Simulation summary

compound  space group  system  method  remark  result
Zn3Al2Te6  R3  -  r²SCAN  -  high-frequency dielectric constant ε_∞ (r2SCAN) 7.38
NaIn3As2Se2  P-4m2  -  r2SCAN+rVV10  -  density 4.80 g/cm³; formation energy with respect to competing phases 37 meV/atom; cohesive energy per atom 3.22 eV atom⁻¹
Ca3TeO6  P21/c  (001) surface  G0W0@r2SCAN, with the vacuum from r2SCAN  from the mean of two faces 0.9 eV apart; about 1.5 eV less on a face of like energy  electron affinity from one-shot GW 0.96 eV; E_vac − E_VBM (G0W0, lowest-energy surface) 7.29 eV
Ca16Ge16PN31  C2  -  r2SCANh  -  formation energy per atom -0.78 eV atom⁻¹